crystal & space group & case & functional & result \\
\hline
MgZn2Te3 & P3m1 & (11-20) surface, 8.7 Å film & SCAN & E_vac − E_CBM 3.3 eV \\
ZrTaB2 & R-3m & neutral Zr on the Ta site (Zr_Ta), 28 atoms/cell & PBE & density of states within about 0.4 eV of the Fermi energy 0.370 states/eV per atom \\
WSSe & P-3m1 & two-dimensional crystal, 4L & LDA & E_vac − E_CBM 3.6 eV \\
tantalum disilicide (TaSi2) & - & thin film exposing the (0001) face, thickness ≈ 9 Å, W substituted for the outermost Ta & PBE & average nearest-neighbour interatomic distance 2.552 Å; vertical height h between the lowest and highest atoms 6.794 Å; nearest-neighbor distance between a substituted site and the rest of the film 2.455 Å \\